Computed values

alpha-GaN, F interstitial next to a Ga-site vacancy, total spin moment of 2 μB in the 0 charge state and 1 μB in the -1 charge state
functional: DD-r²SCAN
remark: the same atoms are lower as another defect; the spin is unsure; the carrier changes its orbital on the way; such barriers missed their lab check, and real ones can be far lower
Marcus activation energy for electron capture by the defect in charge state 0: 0.55 eV
Marcus barrier height for hole trapping at the defect with charge -1: 0.62 eV

anatase TiO$_2$, Al substituting for Ti, total spin moment of 1 μB in the 0 charge state and 0 μB in the -1 charge state
functional: DFT (r2SCAN)
remark: the same atoms are lower as another defect; from an extrapolated curve; such barriers missed their lab check, and real ones can be far lower
Marcus activation energy for electron capture by the defect in charge state 0: 0.59 eV

monoclinic HfO$_2$, H interstitial next to In substituting for Hf, N↑ − N↓ equivalent to 1 μB at q = -1 and 0 μB at q = -2, higher-lying local minimum at q = -1
functional: hybrid DFT (HSE06)
remark: one charge is never the lowest (negative U); the pair isn't bound at some charges; such barriers missed their lab check, and real ones can be far lower
Marcus activation energy for electron capture by the defect in charge state -1: 0.10 eV

tetragonal SrTiO3 (I4/mcm), Cd on Ti's site, net spin 1 μB at charge -1 and 0 μB at charge -2
functional: DD-r²SCAN
remark: one charge is never the lowest (negative U); depends on the cell's size; may include a distortion of the host itself; from an extrapolated curve; such barriers missed their lab check, and real ones can be far lower
Marcus activation energy for electron capture by the defect in charge state -1: 0.51 eV
classical hole trapping barrier from configuration-coordinate potential energy curves, defect charge -2 before capture: 0.08 eV
Marcus barrier height for hole trapping at the defect with charge -2: 0.10 eV

wurtzite AlN, Ta substituting for Al, total spin moment of 0 μB in the +2 charge state and 1 μB in the +1 charge state
functional: hybrid DFT (HSE06)
remark: such barriers missed their lab check, and real ones can be far lower
Marcus activation energy for electron capture by the defect in charge state +2: 0.60 eV
classical hole trapping barrier from configuration-coordinate potential energy curves, defect charge +1 before capture: 2.12 eV
Marcus barrier height for hole trapping at the defect with charge +1: 1.90 eV

alpha-Al$_2$O$_3$ (R$\bar{3}$c), Te substituting for O, total spin moment of 1 μB in the -1 charge state and 0 μB in the -2 charge state
functional: hybrid DFT (HSE06)
remark: one charge is never the lowest (negative U); from an extrapolated curve; such barriers missed their lab check, and real ones can be far lower
Marcus activation energy for electron capture by the defect in charge state -1: 0.23 eV

zinc-blende SiC, Au substituting for Si, total spin moment of 3 μB in the 0 charge state and 2 μB in the -1 charge state
functional: DD-r²SCAN
remark: the spin is unsure; such barriers missed their lab check, and real ones can be far lower
Marcus activation energy for electron capture by the defect in charge state 0: 0.25 eV
Marcus barrier height for hole trapping at the defect with charge -1: 2.42 eV

m-ZrO$_2$, Cl substituting for O, O site in a shell of 3 Zr, mean radius 2.09 Å, charge states +3 and +2 with net moments of 0 μB and 1 μB respectively, the +2 state being metastable
functional: hybrid DFT (HSE06)
remark: it has rearranged away from the named sites; the same atoms are lower as another defect; one charge is never the lowest (negative U); one vibration describes it poorly; the host also self-traps holes; from an extrapolated curve; such barriers missed their lab check, and real ones can be far lower
Marcus barrier height for hole trapping at the defect with charge +2: 0.43 eV